Calculated properties

| compound | space group | case | theory | theoretical electronic band gap [eV] | experimental value |
|---|---|---|---|---|---|
| Rh$_{3}$Si(101) | I4/mcm | 6.5 Å thick | HSEsol | 0.00 | - |
| Al$_{3}$ScAs$_{4}$S$_{16}$ | I$\bar{4}$ | - | hybrid DFT (HSE06) | 2.65 | - |
| Sc2AuAg3 | P4mm | - | HSEsol | 0.00 | - |
| Al$_{5}$As$_{2}$Sb$_{3}$(010) | Cm | 6.3 Å thick | HSE12s | 0.60 | - |
| CaO$_{2}$(100) | Pna2$_{1}$ | 14.0 Å thick | HSEsol | 3.89 | - |
| V5Au | Cmmm | - | HISS | 0.00 | - |
| Cu$_{2}$AuLa(11$\bar{2}$0) | R3m | 8.6 Å thick | r2SCAN+rVV10 | 0.00 | - |
| SrBa$_{2}$B$_{2}$O$_{6}$ | C2/m | - | N12 | 3.93 | - |
| PdCsBr$_{3}$(010) | C2/m | 21.4 Å thick | hybrid DFT (HSE06) | 2.75 | - |
| LaSeO$_{3}$F(010) | P$\bar{1}$ | 13.4 Å thick | HSEsol | 5.33 | - |
| ZrO2 | C2/m | (110) surface, 9.0 Å film | hybrid DFT (HSE06) | 5.78 | bulk ZrO2 (phase not stated): band gap 5.8 eV |
| Ta4Se3S5 | Cm | - | rev-vdW-DF2 | 0.00 | - |